When orthorhombic Y8P4TeSe3 (Imm2) is calculated with DFT-r2SCAN, the maximum first-shell bond length around phosphorus is 2.800 Å.
When monoclinic C29H23OP (Cc) (under 2 GPa pressure) is calculated with rVV10, the maximum first-shell bond length around phosphorus is 1.513 Å and the relative volume change is -9.988 %.
When orthorhombic PF3 (trifluorophosphine) (Ama2) (under 2 GPa pressure) is calculated with HSE06+D3, the maximum first-shell bond length around phosphorus is 1.580 Å and the relative volume change is -16.78 %.
When orthorhombic La2Pt8P (Amm2) (ε_[100] = +1.6%, uniaxial) is calculated with DFT-r2SCAN, the maximum first-shell bond length around phosphorus is 2.465 Å and the strain averaged over the two transverse directions is -0.513 %.
When monoclinic NaP3O8 (C2/m) (ε_[001] = -3%, uniaxial) is calculated with DFT-HSE06, the maximum first-shell bond length around phosphorus is 1.696 Å.
When triclinic CoRh3Bi4P4 (P1) is calculated with DFT-r2SCAN, the maximum first-shell bond length around phosphorus is 2.363 Å.
We ran DFT-r2SCAN on Na6AsPS8 (Pm) (-1% uniaxial strain along [001]) and found that its maximum first-shell bond length around phosphorus is 2.047 Å and its strain averaged over the two transverse directions is 0.474 %.
We ran DFT-r2SCAN on ZnInPO (Pmc21) (-1.5% uniaxial strain along [100]) and found that its maximum first-shell bond length around phosphorus is 2.516 Å and its strain averaged over the two transverse directions is 0.635 %.
We ran DFT-HSE06 on monoclinic FePSe (P2_1/c) (ε_[001] = +1.5%, uniaxial) and found that its maximum first-shell bond length around phosphorus is 2.340 Å and its strain averaged over the two transverse directions is -0.199 %.
When monoclinic In2Ga2P3As (Pm) (biaxially strained by +0.75% in the (001) plane) is calculated with DFT-r2SCAN, the maximum first-shell bond length around phosphorus is 2.562 Å and the lattice strain perpendicular to the (001) planes is -0.370 %.